DFT results

Within r2SCAN+U, RbCr(SO4)2 in P-3 is found to have a phonon cutoff frequency of 1278 cm⁻¹, a ⟨ωph⟩ of 494 cm⁻¹, a ΘD from the first moment of the phonon DOS of 948 K, a largest gap in the phonon spectrum of 336 cm⁻¹, an energy of zero-point lattice vibrations of 91.9 meV per atom and a specific heat at constant volume at 298 K of 0.590 kJ/(kg K). Free holes in C14H26CdN2O12 in P-1, triclinic was studied in r2SCAN with spin–orbit coupling (remark: The holes are so heavy that they may hop rather than move in bands, which the calculation assumes), where its thermoelectric power (TEP) at 900 K with doping of 1e+18 per cubic centimetre equals 840 uV/K, its thermoelectric power (TEP) at 900 K with doping of 1e+19 per cubic centimetre equals 642 uV/K, its thermoelectric power (TEP) at 900 K with doping of 1e+20 per cubic centimetre equals 443 uV/K and its thermoelectric power (TEP) at 900 K with doping of 1e+21 per cubic centimetre equals 242 uV/K. Conduction-band electrons in O4Se4TiY4 in C2/m, monoclinic was studied in HSE06 with spin–orbit coupling, where its (PF/τ)_max (300 K) equals 15 ×10¹⁰ W/(m K² s), its (PF/τ)_max (600 K) equals 25 ×10¹⁰ W/(m K² s) and its (PF/τ)_max (900 K) equals 29 ×10¹⁰ W/(m K² s). Within r2SCAN+rVV10, ordered MoTe1.5Se0.5 in P-6m2, hexagonal (temp. 600 K) is found to have a lattice thermal conductivity κL of an individual 100 nm crystallite along the a axis of 9.0 W/(m·K), a b-axis lattice thermal conductivity of a single 100 nm grain of 9.0 W/(m·K) and a lattice contribution to the thermal conductivity along c within one grain of size 100 nm of 0.29 W/(m·K). Within PBEsol with spin–orbit coupling, Ba3Ir4Sn4 in I-43m is found to have a root-mean-square Fermi velocity of 0.28 ×10⁶ m/s, a logarithmic average phonon frequency ω_log of 11 meV, a ħω̄_2 of 13 meV, a λ⟨(ħω)²⟩ of 71 meV², a phonon energy at 50% of the integrated e-ph coupling strength λ of 11 meV and a ħω_max of 27 meV. Within r²SCAN, CdLi2O4Si in Pnma, orthorhombic (temp. 600 K) is found to have a cubic force at classical thermal amplitudes (% of harmonic) of 25, a 100 × τ_4ph⁻¹/τ_total⁻¹ for heat-carrying modes of 13 and a coherence contribution to lattice thermal conductivity in percent of 19. Within HSE06 with spin–orbit coupling, Al2Ru in Fddd, orthorhombic is found to have a S (undoped, 300 K) of 718 uV/K, a S (undoped, 600 K) of 343 uV/K and a S (undoped, 900 K) of 217 uV/K. LaCuSe2 in P21/c was studied in r2SCAN+rVV10, where its average on-site force constant of La equals 92 N/m, its average on-site force constant of Cu equals 68 N/m and its average on-site force constant of Se equals 108 N/m.